Within r2SCAN+rVV10, Te substituting for Se (Te_Se) in arsenic(III) selenide [No. 12] (4i Wyckoff site, 3 As neighbours, mean distance 2.62 Å) is found to have a distance from the Te atom to its nearest neighbour, As (charge 0) of 2.69 Å and a displacement of the Te atom from the lattice site (charge 0) of 0.20 Å.